{"formula": "amorphous SiO2 with 4.1 OH per nm²", "case": "reaction [C2H3O2]* + HfCp2Me2 → Me* + [C2H3O2]Hf(C5H5)2Me (HfCp2Me2 = bis(cyclopentadienyl)dimethylhafnium) at a full inhibitor layer of acetic acid (bound by AcOH + OH* → C2H3O2* + H2O; 3.4 per nm²), less one molecule per cell,, 1.45 nm² cell, gas at 10 Pa", "xc": "transition-state theory on optB88-vdW//r2SCAN+rVV10", "remark": "not checked against measurements; from a constrained structure, not a true saddle; one patch of a glass that a learned potential made; the slab has a lower form; the true top may be higher; with estimated vibrations", "log10 of the net rate per site in s⁻¹, ignoring competing reactions (150 °C)": -12.3, "log10 of the net rate per site in s⁻¹, ignoring competing reactions (250 °C)": -10.3, "log10 of the net rate per site in s⁻¹, ignoring competing reactions (350 °C)": -8.9}
{"formula": "OH-terminated amorphous Al2O3 (7.2 OH nm⁻²)", "case": "reaction [C6H5S]* + MoO2Cl2 → Cl* + [C6H5S]MoO2Cl at a full inhibitor layer of benzenethiol (bound by PhSH + OH* → C6H5S* + H2O; 2.7 per nm²), less one molecule per cell,, 1.11 nm² periodic slab, gas held at 10 Pa", "xc": "transition-state theory on r2SCAN+rVV10", "remark": "not checked against measurements; from a constrained structure, not a true saddle; one patch of a glass that a learned potential made; the slab has a lower form; the true top may be higher; with estimated vibrations", "log10 of the net rate per site in s⁻¹, ignoring competing reactions (250 °C)": 4.0, "log10 of the net rate per site in s⁻¹, ignoring competing reactions (400 °C)": 3.3, "log10 of the net rate per site in s⁻¹, ignoring competing reactions (550 °C)": 2.7}
{"formula": "clean (110) facet of W", "case": "reaction HfCl4 → HfCl3* + Cl* at a full inhibitor layer of isopropanol (bound by iPrOH → C3H7O* + ½ H2; 4.0 per nm²), less one molecule per cell,, 1.48 nm² periodic slab, gas held at 10 Pa", "xc": "transition-state theory on r2SCAN+rVV10", "remark": "not checked against measurements; an unconfirmed saddle; with estimated vibrations", "log10 of the net rate per site in s⁻¹, ignoring competing reactions (150 °C)": 4.2, "log10 of the net rate per site in s⁻¹, ignoring competing reactions (250 °C)": 4.1, "log10 of the net rate per site in s⁻¹, ignoring competing reactions (350 °C)": 4.1}
{"formula": "bare Ru(0001)", "case": "reaction MoO2Cl2 → MoOCl2* + O* at a full inhibitor layer of acetic acid (bound by AcOH → C2H3O2* + ½ H2; 7.6 per nm²), less one molecule per cell,, 1.57 nm² cell, gas at 10 Pa", "xc": "transition-state theory on optB88-vdW//r2SCAN+rVV10", "remark": "not checked against measurements; an unconfirmed saddle; the adsorbed precursor is ionized, so this holds only at about one per cell; the product can fall back, so it assumes a further step that takes 1 s; with estimated vibrations", "log10 of the net rate per site in s⁻¹, ignoring competing reactions (250 °C)": -11.8, "log10 of the net rate per site in s⁻¹, ignoring competing reactions (400 °C)": -12.2, "log10 of the net rate per site in s⁻¹, ignoring competing reactions (550 °C)": -12.4}
{"formula": "amorphous Si3N4 with 4.3×10¹⁴ cm⁻² NH2 and 4.3×10¹⁴ cm⁻² NH", "case": "reaction [C4H10O3Si]H* + Ru(EtCp)2 → [C4H10O3Si]Ru(EtCp)* + EtCpH (Ru(EtCp)2 = bis(ethylcyclopentadienyl)ruthenium) at a full inhibitor layer of butyltrihydroxysilane (bound by Si(nBu)(OH)3 + NH2* → SiC4H11O3* + NH3; 3.4 per nm²), 1.16 nm² periodic slab, gas held at 10 Pa", "xc": "transition-state theory on HSE06-D3(BJ)//r2SCAN+rVV10", "remark": "not checked against measurements; its edge-sharing tetrahedra may be unusually reactive; one patch of a glass that a learned potential made; the slab has a lower form; with estimated vibrations", "log10 of the net rate per site in s⁻¹, ignoring competing reactions (150 °C)": -30.7, "log10 of the net rate per site in s⁻¹, ignoring competing reactions (250 °C)": -25.2, "log10 of the net rate per site in s⁻¹, ignoring competing reactions (350 °C)": -21.3}